DFT results

formula, space group, case, functional, remark, result
α-aluminum(III) oxide, R-3c, "Ga–Cu complex (Ga(Al)–Cu(i)), charge +3, spin 1, about C1 symmetry, nucleus: Cu with 6 O at 1.90 to 1.92 Å and 1 Al at 2.28 Å, part of the defect and with the most spin", PBEsol on HSE06 geometries, not checked against measurements, ⁶³Cu quadrupole coupling constant CQ 3.42 MHz
hexagonal lanthanum sesquioxide, P-3m1, "Cu incorporated on the La sublattice (Cu(La)), charge +1, spin 1/2, about C1 symmetry, nucleus: Cu with 4 O at 1.84 to 1.88 Å and 2 La at 3.21 Å, part of the defect, 3.65 Å from the atom with the most spin", DD-PBE0 on HSE06 geometries, "not checked against measurements; a lower, rearranged state exists", ⁶³Cu quadrupole coupling constant CQ 73.6 MHz
monoclinic hafnium(IV) oxide, -, "Zr–Cu complex (Zr(Hf)–Cu(i)), charge 0, spin 1/2, about C1 symmetry, nucleus: Cu with 3 O at 1.95 to 2.19 Å, 1 Zr at 2.55 Å and 3 Hf at 2.63 to 2.74 Å, part of the defect, 2.55 Å from the atom with the most spin", hybrid DFT (HSE06), not checked against measurements; this charge is never the stable one, ⁶³Cu quadrupole coupling constant CQ -43.2 MHz; quadrupole asymmetry parameter 0.13